{"compound": "ordered Si0.5Ge0.5(0001)", "space_group": "R-3m, No. 166", "system": "H-terminated 19.4 Å slab", "method": "PBE", "E_surf with the bulk solid and H2 molecules as reference states [J m-2]": 0.282}
{"compound": "diamond-cubic Ge", "space_group": "Fd-3m", "system": "(110) surface, 8.0 Å film, hydrogen-capped", "method": "RPBE", "E_surf with the bulk solid and H2 molecules as reference states [J m-2]": 0.357}
{"compound": "ordered Sn0.4Ge0.6(100)", "space_group": "C2/m, No. 12", "system": "H-terminated 12.5 Å slab", "method": "vdW-DF-C09", "remark": "doubtful: it includes the strain energy of another functional's geometry", "E_surf with the bulk solid and H2 molecules as reference states [J m-2]": 0.440}
{"compound": "SnGe", "space_group": "F-43m", "system": "(110) surface, 11.0 Å film, hydrogen-capped", "method": "PW91", "remark": "doubtful: it includes the strain energy of another functional's geometry", "E_surf with the bulk solid and H2 molecules as reference states [J m-2]": 0.412}